DFT results

TM run on Y3GeC (space group Pm-3m, No. 221) finished: mean atomic volume = 21.9 Å³/atom
DFT-PBEsol run on MgZn3SeTe3 (space group P3m1, No. 156) finished: second-order elastic constant C13 = 29.50 GPa, second-order elastic constant C33 = 94.80 GPa, second-order elastic constant C44 = 14.41 GPa, Poisson's ratio (Voigt–Reuss–Hill average) = 0.325, polycrystalline longitudinal elastic wave velocity v_l = 3.796 km/s, transverse wave speed c_T in a polycrystalline solid = 1.934 km/s